First-principles data

With r²SCAN, we obtain for cubic Cu$_{3}$Si in Fm$\bar{3}$m a mean Bader charge (Cu) of 0.00 e and a mean Bader charge (Si) of 0.01 e.
Calculations on orthorhombic EuBi$_{2}$ in Cmcm with r²SCAN+rVV10 yield a mean Bader charge (Eu) of 1.25 e and a mean Bader charge (Bi) of -0.63 e.
With r²SCAN, we obtain for Ba2PdAu3Sn4 in P-4m2 a mean Bader charge (Ba) of 1.32 e, a mean Bader charge (Pd) of -0.68 e, a mean Bader charge (Au) of -1.02 e and a mean Bader charge (Sn) of 0.28 e.
Calculations on NdMgGa in P-62m with r²SCAN yield a mean Bader charge (Nd) of 1.26 e, a mean Bader charge (Mg) of 1.31 e and a mean Bader charge (Ga) of -2.57 e.
Calculations on monoclinic Ba$_{5}$AsI$_{5}$ in C2/m with r²SCAN+rVV10 yield a mean Bader charge (Ba) of 1.28 e, a mean Bader charge (As) of -2.02 e and a mean Bader charge (I) of -0.88 e.
Calculations on monoclinic Ta$_{4}$NbMo in C2/m with r²SCAN yield a mean Bader charge (Ta) of 0.13 e, a mean Bader charge (Nb) of 0.12 e and a mean Bader charge (Mo) of -0.65 e.
Calculations on rhombohedral SrIrO$_{3}$ in R$\bar{3}$c with r²SCAN yield a mean Bader charge (Sr) of 1.63 e, a mean Bader charge (Ir) of 1.74 e and a mean Bader charge (O) of -1.12 e.
Calculations on monoclinic LaTaO$_{4}$ with r²SCAN yield a mean Bader charge (La) of 2.22 e, a mean Bader charge (Ta) of 3.03 e and a mean Bader charge (O) of -1.31 e.
With r²SCAN+U, we obtain for monoclinic Co$_{3}$O$_{5}$F in P2/m a mean Bader charge (Co) of 1.67 e, a mean Bader charge (O) of -0.87 e and a mean Bader charge (F) of -0.67 e.
Calculations on hexagonal K$_{5}$LiBi$_{2}$ in P6$_{3}$/mmc with r²SCAN+rVV10 yield a mean Bader charge (K) of 0.71 e, a mean Bader charge (Li) of 0.83 e and a mean Bader charge (Bi) of -2.20 e.
With r²SCAN+rVV10, we obtain for monoclinic Ba$_{2}$GeSbAs in P2$_{1}$/m a mean Bader charge (Ba) of 1.31 e, a mean Bader charge (Ge) of -0.28 e, a mean Bader charge (Sb) of -0.99 e and a mean Bader charge (As) of -1.34 e.
Calculations on rhombohedral Ca$_{2}$PdPt$_{3}$ in R$\bar{3}$m with r²SCAN yield a mean Bader charge (Ca) of 1.41 e, a mean Bader charge (Pd) of -0.43 e and a mean Bader charge (Pt) of -0.80 e.